Calculated properties

| compound | case | functional | remark | result |
|---|---|---|---|---|
| 4-atom In cluster on θ-TaN(0001) with a full layer of NH in the sites of the next N | lowest-energy isomer identified, without surface reaction | r²SCAN+rVV10 | this method missed its lab check; the program warned about an electronic state; the slab's magnetism may be an artefact; an idealized termination | energy gain per atom on clustering of isolated adatoms (positive if clustering is favourable) -0.26 eV; detachment energy of one atom to an isolated adatom -0.42 eV; mean adsorption energy per atom relative to free atoms (positive = exothermic) 1.88 eV; energy to split into supported clusters of 2 and 2 atoms -0.43 eV |
| Mn6 cluster adsorbed on clean NiAl(110) | lowest-energy isomer identified, without surface reaction | RPBE | the same calculation in r2SCAN+rVV10 missed its lab check | energy gain per atom on clustering of isolated adatoms (positive if clustering is favourable) 0.24 eV; detachment energy of one atom to an isolated adatom 0.29 eV; mean adsorption energy per atom relative to free atoms (positive = exothermic) 2.56 eV; energy to split into supported clusters of 4 and 2 atoms 0.81 eV; energy to split into supported clusters of 3 and 3 atoms 0.82 eV |
| Zn_6 cluster on a 1T-HfS2 monolayer | lowest-energy isomer identified, without surface reaction | HSE06+D3(BJ)//r²SCAN+rVV10 | the same calculation in r2SCAN+rVV10 missed its lab check; a larger cell may hold a lower, longer shape; the program warned about an electronic state | energy gain per atom on clustering of isolated adatoms (positive if clustering is favourable) 0.37 eV; mean adsorption energy per atom relative to free atoms (positive = exothermic) 0.74 eV; energy to split into supported clusters of 4 and 2 atoms 1.03 eV |
| Mn5 cluster adsorbed on clean MgO(100) | lowest-energy isomer identified, without surface reaction | r²SCAN+rVV10 | this method missed its lab check | energy gain per atom on clustering of isolated adatoms (positive if clustering is favourable) 0.87 eV; detachment energy of one atom to an isolated adatom 1.48 eV; mean adsorption energy per atom relative to free atoms (positive = exothermic) 1.85 eV; energy to split into supported clusters of 3 and 2 atoms 2.13 eV |
| Fe_2/(2×2)-O/Ru(0001) (θ_O = 0.25 ML, O at hcp sites) | lowest-energy configuration found, surface reaction allowed | RPBE | the same calculation in r2SCAN+rVV10 missed its lab check; it reacts with the surface, and a lower structure may well be missing | energy gain per atom on clustering of isolated adatoms (positive if clustering is favourable) 0.91 eV; excess energy per atom relative to the bulk metal 0.40 eV; mean adsorption energy per atom relative to free atoms (positive = exothermic) 3.87 eV |
| Mn2 cluster adsorbed on clean RuO2(110) | lowest-energy isomer identified, without surface reaction | DFT-PBEsol | the same calculation in r2SCAN+rVV10 missed its lab check; the slab's magnetism may be an artefact | energy gain per atom on clustering of isolated adatoms (positive if clustering is favourable) 0.11 eV; detachment energy of one atom to an isolated adatom 0.22 eV; mean adsorption energy per atom relative to free atoms (positive = exothermic) 4.08 eV |
| a 6-atom Mg cluster on α-cristobalite SiO2(101) with 4.9 single silanols per nm² | lowest form found, unreacted with the surface | rev-vdW-DF2 | the same calculation in r2SCAN+rVV10 missed its lab check; may include a change of the surface itself | energy gain per atom on clustering of isolated adatoms (positive if clustering is favourable) 0.31 eV; detachment energy of one atom to an isolated adatom 0.33 eV; excess energy per atom relative to the bulk metal 0.89 eV; mean adsorption energy per atom relative to free atoms (positive = exothermic) 0.48 eV; energy to split into supported clusters of 4 and 2 atoms 0.64 eV; energy to split into supported clusters of 3 and 3 atoms 1.03 eV |
| a 6-atom Sn cluster on bare TaC(100) | lowest form found, unreacted with the surface | RPBE | the same calculation in r2SCAN+rVV10 missed its lab check; a larger cell may hold a lower, longer shape | energy gain per atom on clustering of isolated adatoms (positive if clustering is favourable) 0.03 eV; detachment energy of one atom to an isolated adatom -0.01 eV; mean adsorption energy per atom relative to free atoms (positive = exothermic) 2.89 eV; energy to split into supported clusters of 4 and 2 atoms -0.12 eV; energy to split into supported clusters of 3 and 3 atoms -0.15 eV |
| Re2 cluster on Ti(0001) | lowest-energy isomer identified, without surface reaction | DFT-PBEsol | the same calculation in r2SCAN+rVV10 missed its lab check; includes a change of the slab's own moment; the program warned about an electronic state; the slab's magnetism may be an artefact | energy gain per atom on clustering of isolated adatoms (positive if clustering is favourable) 0.12 eV; detachment energy of one atom to an isolated adatom 0.25 eV; excess energy per atom relative to the bulk metal 1.20 eV; mean adsorption energy per atom relative to free atoms (positive = exothermic) 7.59 eV |
| In3 cluster adsorbed on clean GaAs(110) | lowest-energy isomer identified, without surface reaction | rev-vdW-DF2 | the same calculation in r2SCAN+rVV10 missed its lab check; the flat form isn't level | energy gain per atom on clustering of isolated adatoms (positive if clustering is favourable) 0.20 eV; detachment energy of one atom to an isolated adatom 0.28 eV; mean adsorption energy per atom relative to free atoms (positive = exothermic) 2.11 eV |
| cluster of 2 Fe atoms on a MoSe2 monolayer | lowest-energy isomer identified, without surface reaction | HSE06+D3(BJ)//r²SCAN+rVV10 | the same calculation in r2SCAN+rVV10 missed its lab check; rests on an intact structure that is metastable against reacting with the surface | energy gain per atom on clustering of isolated adatoms (positive if clustering is favourable) 0.32 eV; detachment energy of one atom to an isolated adatom 0.64 eV; mean adsorption energy per atom relative to free atoms (positive = exothermic) 1.20 eV |
| a 3-atom Bi cluster on Mo(110), with half a layer of O in threefold hollows (2×1) | lowest form found, unreacted with the surface | r²SCAN+rVV10 | this method missed its lab check | energy gain per atom on clustering of isolated adatoms (positive if clustering is favourable) -0.05 eV; detachment energy of one atom to an isolated adatom -0.09 eV; mean adsorption energy per atom relative to free atoms (positive = exothermic) 2.87 eV |
| a 3-atom Nb cluster on Cu(100) | lowest form found, unreacted with the surface | DFT-PBEsol | the same calculation in r2SCAN+rVV10 missed its lab check | energy gain per atom on clustering of isolated adatoms (positive if clustering is favourable) 1.62 eV; detachment energy of one atom to an isolated adatom 2.12 eV; excess energy per atom relative to the bulk metal 1.69 eV |
| a 3-atom Zn cluster on Si(100)-(2×1), with one H on each dimer atom | lowest form found, unreacted with the surface | DFT-PBEsol | the same calculation in r2SCAN+rVV10 missed its lab check | energy gain per atom on clustering of isolated adatoms (positive if clustering is favourable) 0.19 eV; detachment energy of one atom to an isolated adatom 0.34 eV; excess energy per atom relative to the bulk metal 1.02 eV; mean adsorption energy per atom relative to free atoms (positive = exothermic) 0.56 eV |
| Rh_2 supported on Ge(100)(2×1)-H, two H per dimer (one on each dimer atom) | lowest-energy configuration found, surface reaction allowed | DFT-PBEsol | the same calculation in r2SCAN+rVV10 missed its lab check; an atom lies within the surface; the lowest form lies wholly beneath the top layer; it reacts with the surface, and a lower structure may well be missing | energy gain per atom on clustering of isolated adatoms (positive if clustering is favourable) 0.76 eV; excess energy per atom relative to the bulk metal 0.67 eV |
| Mn_6/WC(0001)-W (clean surface, W-terminated) | lowest-energy isomer identified, without surface reaction | r²SCAN+rVV10 | this method missed its lab check; a larger cell may hold a lower, longer shape | energy gain per atom on clustering of isolated adatoms (positive if clustering is favourable) 0.40 eV; detachment energy of one atom to an isolated adatom 0.74 eV; mean adsorption energy per atom relative to free atoms (positive = exothermic) 3.46 eV; energy to split into supported clusters of 4 and 2 atoms 1.13 eV; energy to split into supported clusters of 3 and 3 atoms 0.74 eV |
| Sb3 cluster on Ir(111) | lowest-energy isomer identified, without surface reaction | DFT-PBEsol | the same calculation in r2SCAN+rVV10 missed its lab check | energy gain per atom on clustering of isolated adatoms (positive if clustering is favourable) -0.08 eV; detachment energy of one atom to an isolated adatom -0.16 eV; mean adsorption energy per atom relative to free atoms (positive = exothermic) 4.89 eV |
| Cu5 cluster adsorbed on clean IrO2(110) | lowest-energy isomer identified, without surface reaction | RPBE | the same calculation in r2SCAN+rVV10 missed its lab check; may include a change of the surface itself; the thin slab distorts | energy gain per atom on clustering of isolated adatoms (positive if clustering is favourable) 0.39 eV; detachment energy of one atom to an isolated adatom 0.39 eV; excess energy per atom relative to the bulk metal 0.29 eV; mean adsorption energy per atom relative to free atoms (positive = exothermic) 2.75 eV; energy to split into supported clusters of 3 and 2 atoms 0.46 eV |
| 4-atom Zn nanocluster on W(110) with O occupying threefold hollows in a (2×1) superstructure at 50% of a monolayer | lowest-energy isomer identified, without surface reaction | RPBE | the same calculation in r2SCAN+rVV10 missed its lab check; a larger cell may hold a lower, longer shape; a cluster changed between flat and heaped in this method; the flat form isn't level | energy gain per atom on clustering of isolated adatoms (positive if clustering is favourable) 0.14 eV; detachment energy of one atom to an isolated adatom 0.02 eV; excess energy per atom relative to the bulk metal 0.24 eV; mean adsorption energy per atom relative to free atoms (positive = exothermic) 0.50 eV; energy to split into supported clusters of 2 and 2 atoms 0.11 eV |
| 3-atom Nb cluster on β-Si3N4(10-10) with 4.5 NH2 and 4.5 NH per nm² | lowest-energy isomer identified, without surface reaction | r²SCAN+rVV10 | this method missed its lab check; rests on an intact structure that is metastable against reacting with the surface; the flat form isn't level | energy gain per atom on clustering of isolated adatoms (positive if clustering is favourable) 1.84 eV; excess energy per atom relative to the bulk metal 3.18 eV; mean adsorption energy per atom relative to free atoms (positive = exothermic) 3.58 eV |
| a 4-atom Zn cluster on a free monolayer of MoS2, with one top S in 16 missing | lowest form found, unreacted with the surface | HSE06+D3(BJ)//r²SCAN+rVV10 | the same calculation in r2SCAN+rVV10 missed its lab check; each separated part has a vacancy of its own | energy gain per atom on clustering of isolated adatoms (positive if clustering is favourable) -0.48 eV; energy to split into supported clusters of 2 and 2 atoms -1.01 eV |
| a 5-atom Ir cluster on bare monoclinic ZrO2(-111) | lowest form found, unreacted with the surface | DFT-PBEsol | the same calculation in r2SCAN+rVV10 missed its lab check; rests on an intact structure that is metastable against reacting with the surface | energy gain per atom on clustering of isolated adatoms (positive if clustering is favourable) 2.03 eV; detachment energy of one atom to an isolated adatom 2.53 eV; energy to split into supported clusters of 3 and 2 atoms 3.07 eV |
| cobalt cluster (n = 5) on a bare monoclinic-phase WO3(001) substrate | lowest-energy isomer identified, without surface reaction | rev-vdW-DF2 | the same calculation in r2SCAN+rVV10 missed its lab check; may include a change of the surface itself; an atom lies within the surface; includes the cost of raising sunken adatoms to the surface | energy gain per atom on clustering of isolated adatoms (positive if clustering is favourable) 0.12 eV; detachment energy of one atom to an isolated adatom 0.31 eV |
| a 6-atom Ag cluster on hydroxylated monoclinic HfO2(-111), with 2.3 terminal OH and 2.3 bridging OH per nm² | lowest form found, unreacted with the surface | r²SCAN+rVV10 | this method missed its lab check | energy gain per atom on clustering of isolated adatoms (positive if clustering is favourable) 1.18 eV; detachment energy of one atom to an isolated adatom 1.69 eV; excess energy per atom relative to the bulk metal 1.12 eV; mean adsorption energy per atom relative to free atoms (positive = exothermic) 2.05 eV; energy to split into supported clusters of 4 and 2 atoms 0.96 eV; energy to split into supported clusters of 3 and 3 atoms 1.78 eV |